Computed values

At the r2SCAN+rVV10 level, InYBa₂Te₅ [Cmc2₁] shows an electron density of states mass of 0.32 m_e, an effective density of conduction states at 300 K of 4.4e+18 per cm³, a distance to the next conduction band of 0.37 eV, a hole mass of 0.86 m_e, a hole density of states mass of 1.0 m_e and an effective density of valence states at 300 K of 2.6e+19 per cm³.
At the DFT (r2SCAN) level, Zn₂RhMn [Fm3̄m] shows a calculated band gap of 0.00 eV.